Calculated properties

Task: estimate the r2SCAN+SOC result for n-type carriers in Br$_{5}$Sn$_{2}$Tl (I4/mcm, #140).
Answer: Seebeck coefficient at 600 K and a carrier concentration of 1e+18 cm⁻³ -568 uV/K, Seebeck coefficient at 600 K and a carrier concentration of 1e+19 cm⁻³ -370 uV/K, Seebeck coefficient at 600 K and a carrier concentration of 1e+20 cm⁻³ -180 uV/K and Seebeck coefficient at 600 K and a carrier concentration of 1e+21 cm⁻³ -72 uV/K

Task: estimate the r2SCAN+SOC result for n-type carriers in pyrargyrite (silver thioantimonite) (R3c, #161) (remark: The undoped crystal's own electrons and holes change the coefficient by 10 μV/K or more up to 10¹⁸ per cm³ at 900 K, and the second set's often at heavier doping and lower temperature too. Those values hang on the gap, and on giving electrons and holes the same relaxation time. r2SCAN usually makes a gap too narrow. HSE06 gives these bands a gap of 1.64 eV).
Answer: Seebeck coefficient at 600 K and a carrier concentration of 1e+18 cm⁻³ -606 uV/K, Seebeck coefficient at 600 K and a carrier concentration of 1e+19 cm⁻³ -410 uV/K, Seebeck coefficient at 600 K and a carrier concentration of 1e+20 cm⁻³ -224 uV/K and Seebeck coefficient at 600 K and a carrier concentration of 1e+21 cm⁻³ -80 uV/K

Task: estimate the r2SCAN+SOC result for mobile holes (h⁺) in AsBe$_{2}$Ge$_{2}$P$_{3}$ (C2, #5) (remark: The undoped crystal's own electrons and holes change the coefficient by 10 μV/K or more up to 10¹⁸ per cm³ at 900 K, and the second set's often at heavier doping and lower temperature too. Those values hang on the gap, and on giving electrons and holes the same relaxation time. r2SCAN usually makes a gap too narrow. HSE06 gives these bands a gap of 1.44 eV).
Answer: Seebeck coefficient at 600 K and a carrier concentration of 1e+18 cm⁻³ 576 uV/K, Seebeck coefficient at 600 K and a carrier concentration of 1e+19 cm⁻³ 382 uV/K, Seebeck coefficient at 600 K and a carrier concentration of 1e+20 cm⁻³ 205 uV/K and Seebeck coefficient at 600 K and a carrier concentration of 1e+21 cm⁻³ 75 uV/K

Task: estimate the r2SCAN+SOC result for n-type carriers in HfNb$_{3}$O$_{6}$ (R$\bar{3}$, #148) (remark: The undoped crystal's own electrons and holes change the coefficient by 10 μV/K or more up to 10¹⁸ per cm³ at 900 K, and the second set's often at heavier doping and lower temperature too. Those values hang on the gap, and on giving electrons and holes the same relaxation time. r2SCAN usually makes a gap too narrow. HSE06 gives these bands a gap of 2.00 eV; The electrons are so heavy that they may hop rather than move in bands, which the calculation assumes).
Answer: Seebeck coefficient at 600 K and a carrier concentration of 1e+18 cm⁻³ -768 uV/K, Seebeck coefficient at 600 K and a carrier concentration of 1e+19 cm⁻³ -569 uV/K, Seebeck coefficient at 600 K and a carrier concentration of 1e+20 cm⁻³ -370 uV/K and Seebeck coefficient at 600 K and a carrier concentration of 1e+21 cm⁻³ -163 uV/K

Q: What does r2SCAN+SOC give for electrons in MgBeTe2 (P-4m2)?
A: The Seebeck coefficient at 600 K and a carrier concentration of 1e+18 cm⁻³ is -621 uV/K, the Seebeck coefficient at 600 K and a carrier concentration of 1e+19 cm⁻³ is -423 uV/K, the Seebeck coefficient at 600 K and a carrier concentration of 1e+20 cm⁻³ is -232 uV/K and the Seebeck coefficient at 600 K and a carrier concentration of 1e+21 cm⁻³ is -85 uV/K.

Task: estimate the HSE06+SOC result for mobile holes (h⁺) in WC-type niobium nitride.
Answer: Seebeck coefficient at 600 K and a carrier concentration of 1e+18 cm⁻³ 26 uV/K, Seebeck coefficient at 600 K and a carrier concentration of 1e+19 cm⁻³ 28 uV/K, Seebeck coefficient at 600 K and a carrier concentration of 1e+20 cm⁻³ 48 uV/K and Seebeck coefficient at 600 K and a carrier concentration of 1e+21 cm⁻³ 69 uV/K

Task: estimate the r2SCAN+SOC result for n-type carriers in InPb$_{8}$Rb$_{5}$ (R$\bar{3}$m, #166) (remark: The undoped crystal's own electrons and holes change the coefficient by 10 μV/K or more up to 10¹⁹ per cm³ at 600 K and up to 10²⁰ at 900 K, and the second set's often at heavier doping and lower temperature too. Those values, of which some even have their sign reversed, hang on the gap, and on giving electrons and holes the same relaxation time. r2SCAN usually makes a gap too narrow. HSE06 gives these bands a gap of 0.51 eV).
Answer: Seebeck coefficient at 600 K and a carrier concentration of 1e+18 cm⁻³ -93 uV/K, Seebeck coefficient at 600 K and a carrier concentration of 1e+19 cm⁻³ -345 uV/K, Seebeck coefficient at 600 K and a carrier concentration of 1e+20 cm⁻³ -236 uV/K and Seebeck coefficient at 600 K and a carrier concentration of 1e+21 cm⁻³ -58 uV/K

Q: What does r2SCAN+SOC give for mobile holes (h⁺) in As$_{2}$CuO$_{7}$Sc (C2, #5) (remark: The undoped crystal's own electrons and holes change the coefficient by 10 μV/K or more up to 10¹⁹ per cm³ at 600 K and up to 10²⁰ at 900 K, and the second set's often at heavier doping and lower temperature too. Those values, of which some even have their sign reversed, hang on the gap, and on giving electrons and holes the same relaxation time. r2SCAN usually makes a gap too narrow. HSE06 gives these bands a gap of 2.11 eV; The holes are so heavy that they may hop rather than move in bands, which the calculation assumes)?
A: The Seebeck coefficient at 600 K and a carrier concentration of 1e+18 cm⁻³ is -366 uV/K, the Seebeck coefficient at 600 K and a carrier concentration of 1e+19 cm⁻³ is 392 uV/K, the Seebeck coefficient at 600 K and a carrier concentration of 1e+20 cm⁻³ is 400 uV/K and the Seebeck coefficient at 600 K and a carrier concentration of 1e+21 cm⁻³ is 202 uV/K.

Q: What does r2SCAN+SOC give for n-type carriers in GaS$_{2}$ (P$\bar{1}$, #2)?
A: The Seebeck coefficient at 600 K and a carrier concentration of 1e+18 cm⁻³ is -565 uV/K, the Seebeck coefficient at 600 K and a carrier concentration of 1e+19 cm⁻³ is -370 uV/K, the Seebeck coefficient at 600 K and a carrier concentration of 1e+20 cm⁻³ is -200 uV/K and the Seebeck coefficient at 600 K and a carrier concentration of 1e+21 cm⁻³ is -73 uV/K.

Q: What does r2SCAN+SOC give for mobile holes (h⁺) in AsNiTa (Pnma, #62) (remark: The undoped crystal's own electrons and holes change the coefficient by 10 μV/K or more up to 10²¹ per cm³ at 300 K, up to 10²¹ at 600 K and up to 10²¹ at 900 K, and the second set's often at heavier doping and lower temperature too. Those values hang on the overlap, and on giving electrons and holes the same relaxation time. r2SCAN can close a real gap. HSE06 gives these bands no gap)?
A: The Seebeck coefficient at 600 K and a carrier concentration of 1e+18 cm⁻³ is 22 uV/K, the Seebeck coefficient at 600 K and a carrier concentration of 1e+19 cm⁻³ is 23 uV/K, the Seebeck coefficient at 600 K and a carrier concentration of 1e+20 cm⁻³ is 33 uV/K and the Seebeck coefficient at 600 K and a carrier concentration of 1e+21 cm⁻³ is 66 uV/K.

Task: estimate the r2SCAN+SOC result for n-type carriers in MoO$_{3}$ (molybdenum trioxide) (Cmcm, #63).
Answer: Seebeck coefficient at 600 K and a carrier concentration of 1e+18 cm⁻³ -677 uV/K, Seebeck coefficient at 600 K and a carrier concentration of 1e+19 cm⁻³ -479 uV/K, Seebeck coefficient at 600 K and a carrier concentration of 1e+20 cm⁻³ -284 uV/K and Seebeck coefficient at 600 K and a carrier concentration of 1e+21 cm⁻³ -101 uV/K

Task: estimate the HSE06+SOC result for n-type carriers in Ba$_{3}$O$_{9}$Sn$_{2}$Zr (P$\bar{3}$m1, #164).
Answer: Seebeck coefficient at 600 K and a carrier concentration of 1e+18 cm⁻³ -448 uV/K, Seebeck coefficient at 600 K and a carrier concentration of 1e+19 cm⁻³ -254 uV/K and Seebeck coefficient at 600 K and a carrier concentration of 1e+20 cm⁻³ -94 uV/K

Q: What does r2SCAN+SOC give for mobile holes (h⁺) in FeH$_{8}$Mg$_{2}$Na$_{2}$ (Pbam, #55) (remark: The holes are so heavy that they may hop rather than move in bands, which the calculation assumes)?
A: The Seebeck coefficient at 600 K and a carrier concentration of 1e+18 cm⁻³ is 851 uV/K, the Seebeck coefficient at 600 K and a carrier concentration of 1e+19 cm⁻³ is 652 uV/K, the Seebeck coefficient at 600 K and a carrier concentration of 1e+20 cm⁻³ is 454 uV/K and the Seebeck coefficient at 600 K and a carrier concentration of 1e+21 cm⁻³ is 259 uV/K.

Q: What does r2SCAN+SOC give for electrons in WMoTe4 (Cmm2) (remark: The undoped crystal's own electrons and holes change the coefficient by 10 μV/K or more up to 10¹⁹ per cm³ at 900 K, and the second set's often at heavier doping and lower temperature too. Those values hang on the gap, and on giving electrons and holes the same relaxation time. r2SCAN usually makes a gap too narrow. HSE06 gives these bands a gap of 1.07 eV)?
A: The Seebeck coefficient at 600 K and a carrier concentration of 1e+18 cm⁻³ is -692 uV/K, the Seebeck coefficient at 600 K and a carrier concentration of 1e+19 cm⁻³ is -496 uV/K, the Seebeck coefficient at 600 K and a carrier concentration of 1e+20 cm⁻³ is -303 uV/K and the Seebeck coefficient at 600 K and a carrier concentration of 1e+21 cm⁻³ is -130 uV/K.

Q: What does r2SCAN+SOC give for mobile holes (h⁺) in Cu$_{2}$HfTe$_{3}$ (C2/m, #12) (remark: The undoped crystal's own electrons and holes change the coefficient by 10 μV/K or more up to 10¹⁹ per cm³ at 300 K, up to 10¹⁹ at 600 K and up to 10²⁰ at 900 K, and the second set's often at heavier doping and lower temperature too. Those values, of which some even have their sign reversed, hang on the gap, and on giving electrons and holes the same relaxation time. r2SCAN usually makes a gap too narrow. HSE06 gives these bands a gap of 0.41 eV)?
A: The Seebeck coefficient at 600 K and a carrier concentration of 1e+18 cm⁻³ is 19 uV/K, the Seebeck coefficient at 600 K and a carrier concentration of 1e+19 cm⁻³ is 74 uV/K, the Seebeck coefficient at 600 K and a carrier concentration of 1e+20 cm⁻³ is 111 uV/K and the Seebeck coefficient at 600 K and a carrier concentration of 1e+21 cm⁻³ is 53 uV/K.

Task: estimate the r2SCAN+SOC result for mobile holes (h⁺) in InMgS$_{4}$Y (Imma, #74) (remark: The undoped crystal's own electrons and holes change the coefficient by 10 μV/K or more up to 10¹⁸ per cm³ at 900 K, and the second set's often at heavier doping and lower temperature too. Those values hang on the gap, and on giving electrons and holes the same relaxation time. r2SCAN usually makes a gap too narrow. HSE06 gives these bands a gap of 1.69 eV).
Answer: Seebeck coefficient at 600 K and a carrier concentration of 1e+18 cm⁻³ 701 uV/K, Seebeck coefficient at 600 K and a carrier concentration of 1e+19 cm⁻³ 503 uV/K, Seebeck coefficient at 600 K and a carrier concentration of 1e+20 cm⁻³ 309 uV/K and Seebeck coefficient at 600 K and a carrier concentration of 1e+21 cm⁻³ 138 uV/K

Task: estimate the r2SCAN+SOC result for mobile holes (h⁺) in ceria (CeO$_{2}$) (Fm$\bar{3}$m, #225).
Answer: Seebeck coefficient at 600 K and a carrier concentration of 1e+18 cm⁻³ 854 uV/K, Seebeck coefficient at 600 K and a carrier concentration of 1e+19 cm⁻³ 655 uV/K, Seebeck coefficient at 600 K and a carrier concentration of 1e+20 cm⁻³ 457 uV/K and Seebeck coefficient at 600 K and a carrier concentration of 1e+21 cm⁻³ 263 uV/K

Q: What does HSE06+SOC give for mobile holes (h⁺) in CLa$_{2}$N$_{2}$O$_{4}$Si (P$\bar{1}$, #2)?
A: The Seebeck coefficient at 600 K and a carrier concentration of 1e+18 cm⁻³ is 698 uV/K, the Seebeck coefficient at 600 K and a carrier concentration of 1e+19 cm⁻³ is 499 uV/K, the Seebeck coefficient at 600 K and a carrier concentration of 1e+20 cm⁻³ is 302 uV/K and the Seebeck coefficient at 600 K and a carrier concentration of 1e+21 cm⁻³ is 115 uV/K.

Task: estimate the HSE06+SOC result for n-type carriers in Cs$_{2}$NaO$_{4}$V (P2$_{1}$/m, #11).
Answer: Seebeck coefficient at 600 K and a carrier concentration of 1e+18 cm⁻³ -744 uV/K, Seebeck coefficient at 600 K and a carrier concentration of 1e+19 cm⁻³ -546 uV/K, Seebeck coefficient at 600 K and a carrier concentration of 1e+20 cm⁻³ -348 uV/K and Seebeck coefficient at 600 K and a carrier concentration of 1e+21 cm⁻³ -156 uV/K

Task: estimate the HSE06+SOC result for n-type carriers in P-copper(I) tetrathiomolybdate.
Answer: Seebeck coefficient at 600 K and a carrier concentration of 1e+18 cm⁻³ -694 uV/K, Seebeck coefficient at 600 K and a carrier concentration of 1e+19 cm⁻³ -496 uV/K, Seebeck coefficient at 600 K and a carrier concentration of 1e+20 cm⁻³ -303 uV/K and Seebeck coefficient at 600 K and a carrier concentration of 1e+21 cm⁻³ -137 uV/K

Task: estimate the r2SCAN+SOC result for mobile holes (h⁺) in triclinic strontium pyrovanadate (remark: The holes are so heavy that they may hop rather than move in bands, which the calculation assumes).
Answer: Seebeck coefficient at 600 K and a carrier concentration of 1e+18 cm⁻³ 830 uV/K, Seebeck coefficient at 600 K and a carrier concentration of 1e+19 cm⁻³ 631 uV/K, Seebeck coefficient at 600 K and a carrier concentration of 1e+20 cm⁻³ 433 uV/K and Seebeck coefficient at 600 K and a carrier concentration of 1e+21 cm⁻³ 236 uV/K

Task: estimate the HSE06+SOC result for mobile holes (h⁺) in Ga$_{2}$GeMgN$_{4}$ (I$\bar{4}$2m, #121).
Answer: Seebeck coefficient at 600 K and a carrier concentration of 1e+18 cm⁻³ 740 uV/K, Seebeck coefficient at 600 K and a carrier concentration of 1e+19 cm⁻³ 542 uV/K, Seebeck coefficient at 600 K and a carrier concentration of 1e+20 cm⁻³ 347 uV/K and Seebeck coefficient at 600 K and a carrier concentration of 1e+21 cm⁻³ 168 uV/K

Task: estimate the HSE06+SOC result for electrons in KLuS2 (R-3m).
Answer: Seebeck coefficient at 600 K and a carrier concentration of 1e+18 cm⁻³ -621 uV/K, Seebeck coefficient at 600 K and a carrier concentration of 1e+19 cm⁻³ -423 uV/K, Seebeck coefficient at 600 K and a carrier concentration of 1e+20 cm⁻³ -231 uV/K and Seebeck coefficient at 600 K and a carrier concentration of 1e+21 cm⁻³ -81 uV/K

Q: What does HSE06+SOC give for n-type carriers in As$_{2}$BaO$_{6}$ (P$\bar{3}$1m, #162)?
A: The Seebeck coefficient at 600 K and a carrier concentration of 1e+18 cm⁻³ is -486 uV/K, the Seebeck coefficient at 600 K and a carrier concentration of 1e+19 cm⁻³ is -291 uV/K and the Seebeck coefficient at 600 K and a carrier concentration of 1e+20 cm⁻³ is -119 uV/K.